Simulation summary

Within r2SCAN+rVV10//rev-vdW-DF2, Ru(dmbd) adsorbed on Ru/Si-terminated CsCl-type RuSi(110) (dmbd: 2,3-dimethylbutadiene) (remark: the same calculation in rev-vdW-DF2 missed its lab check) is found to have a formation energy referenced to solid Ru and gas-phase CH₄ and H₂ of 5.48 eV.

Within HSE06 (relaxed in HSE06), one excess H2O in molecular or dissociated (2 OH) form in a-InGaZnO₄ with its density lowered to 5.24 g/cm³ (at a site beside a void where it rests at charge 0 as two hydroxyls, with O bonded to Zn at 1.99 Å, Zn at 2.04 Å, In at 2.25 Å, and O bonded to Zn at 2.02 Å, In at 2.18 Å, Fermi level at the conduction band minimum, against water vapour) (remark: a learned potential made the glass; not checked against measurements, and a related check on crystals missed; without dispersion; one site in one model) is found to have a defect formation energy E^f[X^q] for q = 0 of -0.90 eV.

SiH₂F/C54-TiSi₂(131) (Si/Ti-terminated, axis convention a < b < c) was studied in r2SCAN+rVV10//rev-vdW-DF2 (remark: the same calculation in rev-vdW-DF2 missed its lab check), where its energy of formation from HF(g), SiH₄(g) and H₂(g) equals -2.90 eV.

CH₂C(CH)CH₂ adsorbed on the Ru(101̄1) surface was studied in RPBE//rev-vdW-DF2 (remark: the same calculation in rev-vdW-DF2 missed its lab check), where its reaction energy of formation from gaseous CH₄ and gaseous H₂ equals 4.29 eV.